Simulation summary

Crystal	Space group	Theory	Remark	Result	measured
monoclinic VLiK$_2$O$_4$	#12	GW (G0W0 from r2SCAN)	-	calculated minimum direct energy gap 7.07 eV; quasiparticle renormalization factor Z at the VBM 0.76; QP renormalization factor Z$_{CBM}$ 0.77	-
orthorhombic ordered ZrI$_{0.5}$Cl$_{2.5}$	#38	HSE06	-	calculated minimum direct energy gap 0.98 eV; calculated E$_{gap}$ with SO coupling 0.95 eV; calculated smallest same-k valence-to-conduction gap with SOC 0.99 eV	-
MoN2F5	Immm	HSE06	-	calculated minimum direct energy gap 2.11 eV	-
orthorhombic potassium ferrite	#61	HSE06	-	calculated minimum direct energy gap 4.73 eV	-
monoclinic bismuth(III) oxide	#6	HSE06	-	calculated minimum direct energy gap 3.23 eV; calculated E$_{gap}$ with SO coupling 2.58 eV; calculated smallest same-k valence-to-conduction gap with SOC 3.09 eV	Bi2O3 (P21/c): band gap 2.9 eV; Bi2O3 (β, tetragonal, P-421c): band gap 2.58 eV
rhombohedral ZrHo$_3$Li$_3$S$_8$	#166	r2SCAN	4f levels left out	calculated minimum direct energy gap 1.96 eV	-
rhombohedral PbTa$_3$P$_6$O$_{24}$	#146	HSE06	-	calculated minimum direct energy gap 3.29 eV; calculated E$_{gap}$ with SO coupling 1.25 eV	-
cubic Rb$_6$O$_5$PCl	#216	HSE06	-	calculated minimum direct energy gap 3.08 eV; calculated E$_{gap}$ with SO coupling 3.00 eV	-